First-principles data

formula & space group & system & theory & N(E) within ~0.4 eV of E$_{F}$ [states/eV per atom] \\
\hline
CuZrSi$_{2}$ & P4/nmm, tetragonal & arsenic at the silicon position (4-fold site), (001) biaxial strain ε$_{∥}$ = -1% (ordered-cell indexing), 1 of 16 sublattice sites & DFT-PBEsol & 0.300 \\